Computed values

According to r²SCAN, monoclinic BaYCuSe3 (P21/m, #11) has an electron effective mass of 0.53 electron masses. At the HSE level, a (001)-oriented film of Ir6NiGa5 (about 13 Å thick ({110} on the underlying cubic axes), with Al for the outermost Ga) shows a magnetic moment of 0.2 μB per atom. According to HSE, the (100) surface of Fe3C-type Pt3Si (8.3 Å film) has a work function of 5.0 eV. At the GGA-PBEsol level, tetragonal Y2ZnIn (P4/mmm, #123) shows a lowest optical phonon at the zone centre (negative if imaginary) of 103.4 cm⁻¹.